{"compound": "wurtzite aluminum nitride", "space_group": "P6_3mc", "system": "boron–magnesium defect pair (B_Al–Mg_Al), C1-symmetric defect with net charge -1", "method": "PBEsol at r2SCAN's lattice", "shortest B–N bond length at the defect [angstrom]": 1.587}
{"compound": "Ir(111), with a quarter layer of O in fcc hollows (2×2), after adsorbing 23.6 F per nm²", "system": "reaction HF(g) → F(surface) + 1/2 H2(g), 1.02 nm² cell", "method": "rev-vdW-DF2//r2SCAN+rVV10", "remark": "r2SCAN+rVV10 missed its lab check; a rebuilt layer, which a real surface needn't reach", "coverage-averaged reaction energy, 0 → this coverage [eV]": 0.79}
{"compound": "polar orthorhombic hafnium oxide", "space_group": "Pca2_1", "system": "carbon–tantalum defect pair (C_O–Ta_Hf), net charge 0, electron spin 1/2, host O site with 3 bonds to Hf averaging 2.10 Å, symmetry close to C1", "method": "DD-PBE0 on HSE06 geometries", "remark": "this charge is never the stable one; the electron may be partly the host's own", "total spin-up minus spin-down population of the C atoms [electrons]": 0.67, "total spin-up minus spin-down population of the Hf atoms [electrons]": 0.02, "total spin-up minus spin-down population of the O atoms [electrons]": 0.23, "total spin-up minus spin-down population of the Ta atoms [electrons]": 0.08}
{"compound": "ZB indium phosphide", "system": "vacancy–hydrogen defect pair (V_P–H_i), charge 0, C2v symmetry, local vibrational mode: the highest of 3, an asymmetric In-H-In stretch", "method": "r2SCAN", "remark": "the cell may be too small; may depend on the cell's size and k-points; rough, as the stretch pulls hard on its neighbours", "H→D isotope shift of the defect's harmonic vibrational frequency [cm-1]": -268.7, "ratio of harmonic wavenumbers before and after replacing the H atom in the defect with deuterium": 1.405}
{"compound": "Ge(100)-(2×1) where each dimer bears one SH on one atom and one H on the other, the SH all on the same side of the row", "system": "recoil ejection of H from the surface, 1.28 nm² slab at 0 K, H launched along the outward normal from 0.89 Å below the top atom, 1 bond to substrate Ge", "method": "RPBE on r2SCAN geometries", "remark": "the same calculation in r2SCAN missed its lab check on differences between elements' cohesive energies", "energy cost of removing a neutral hydrogen atom with all atomic positions fixed [eV]": 2.94}
{"compound": "amorphous In-Ga-Zn-O (In:Ga:Zn = 1:1:2)", "system": "O atom (neighbours Ga at 1.77 Å (which has 4 O), Zn at 1.92 Å (3 O), Zn at 2.01 Å (3 O); 2.58 Å from the defect) at interstitial H (charge -1; as H on metal; nearest metals Zn at 1.7 Å, Zn at 1.8 Å, Zn at 2.8 Å, Zn at 3.0 Å and In at 3.0 Å)", "method": "r2SCAN ΔSCF", "remark": "not checked against measurements; a learned potential made the glass; usually not the lowest form at this charge; without the cell's charged background, about 0.2 eV higher per unit of positive charge", "O 1s BE shift vs. mean O BE of the defect-free film [eV]": -0.90}
{"compound": "Pd3Si-terminated Fe2P-type Pd2Si(0001) / 7.4 O atoms per nm² / Pd3Si2-terminated Fe2P-type Pd2Si(0001) junction", "system": "bottom layer named first, in-plane close-packed rows parallel, upper lead aligned with lower lead", "method": "r2SCAN + Landauer transport", "remark": "this method missed its lab check on sharp joins of pure metals; an idealized interface; may not be converged; a lower structure may exist", "resistance-area product [fΩ m²]": 3.74, "mean electron reflectance [%]": 64.0, "Landauer–Büttiker conductance per unit area [×10¹⁵ S/m²]": 0.1711}
{"compound": "the reaction RhH(PF3)4* → Rh(PF3)4* + H* on Rh(111) precovered with 1.9 PF3 per nm²", "system": "1.57 nm² cell", "method": "harmonic transition-state theory on RPBE//rev-vdW-DF2", "remark": "may be too fast, as any rise to the separated fragments isn't counted", "log10 of the reactive sticking coefficient at 300 °C, neglecting site blocking by the layer": -17.9}
{"compound": "reactant complex of the gas-phase abstraction Ru(PhEt)(chd) + F → Ru(cyclo[C(CHCH3)CHCHCHCHCH])(chd) + HF", "system": "doublet; PhEt: ethylbenzene, chd: 1,3-cyclohexadiene", "method": "PW6B95-D3(BJ)//ωB97X-D3(BJ)", "remark": "not checked against measurements", "H(298 K) − ΣH(free reactants, 298 K) [kJ mol⁻¹]": -238.9}
{"compound": "SiF3-Si(SiH3)2GeH3/F⁻ etch reaction (SiGe cluster model, Si-Si bond breaking, aqueous)", "system": "3 extra explicit H2O, [etchant] = 1 M, associative pathway", "method": "ωB97M-V/C-PCM//B3LYP-D4", "remark": "this method missed its lab check; in ωB97M-V/SMD it lies below a neighboring minimum, so is no barrier from that side", "fourth transition-state free energy with respect to infinitely separated reactants (2 hydrogen transfers, 25 °C) [kJ mol⁻¹]": -4.6}
{"compound": "gas-phase dissociative ionization e⁻ + Y(OH)(OiPr)2 → Y(OH)(OiPr)⁺ + OiPr + 2 e⁻", "method": "ωB97M-V//ωB97X-D3(BJ)", "remark": "not checked against measurements", "0 K thermochemical threshold energy [eV]": 10.28}
{"compound": "amorphous In-Ga-Zn-O (In:Ga:Zn = 2:3:1)", "system": "O atom (bonded to 3 Ga; 3.05 Å from the defect) at an O vacancy with one H 2.9 Å away (charge -1; as H on metal; the missing O was bonded to 1 In and 2 Ga; the metals nearest to the vacant site are Ga at 1.4 Å, Ga at 1.6 Å, In at 2.2 Å, Ga at 2.8 Å and Ga at 3.5 Å)", "method": "r2SCAN", "remark": "not checked against measurements; a learned potential made the glass; metals trap two of the electrons, and in HSE06 such forms are almost never as stable as charge +1; without the cell's charged background, about 0.2 eV higher per unit of positive charge; with the core hole its sign may differ", "initial-state O 1s core-level shift (CLS) from the mean O binding energy in the defect-free film [eV]": 0.51, "O 1s binding energy shift in the initial-state approximation, relative to the same atom without the defect [eV]": -0.34}